DFT-LDA gives BrCl2Rb in R-3m a calculated band gap of 2.1 eV.
HSE06 hybrid DFT predicts that CsBeBrCl2 in Cc (+1.2% uniaxial strain along [100]) has a calculated band gap of 6.4 eV.
DFT-LDA gives Ca3MgSe4 in Pm-3m a calculated band gap of 1.0 eV.
DFT-LDA gives Cd2SPo in I-42d (remark: doubtful: the gap is so narrow that the bands may be crossed or inverted) a calculated band gap of 0.0 eV.
HSE06 hybrid DFT predicts that MnAu2Ga in Fm-3m (-1.2% uniaxial strain along [110]) has a calculated band gap of 0.0 eV.
B3PW91 predicts that sinoite (disilicon dinitride oxide) has a calculated band gap of 7.0 eV.
r2SCAN meta-GGA gives KCuH2 in I-42d a calculated band gap of 2.6 eV.
GW (G0W0@HSE06) predicts that B3N2P in Imm2 has a calculated band gap of 1.9 eV.
PBEsol+D3(BJ) predicts that chalcopyrite zinc silicon nitride (under 3 GPa) has a calculated band gap of 3.2 eV.
DFT-LDA gives FrAuSe in Cmcm a calculated band gap of 1.0 eV.
r2SCAN+D3(BJ)-ATM predicts that Ge4TiV4Zr3 in I4mm has a calculated band gap of 0.0 eV.
HSE06 hybrid DFT gives CoPtGe in F-43m a calculated band gap of 0.0 eV.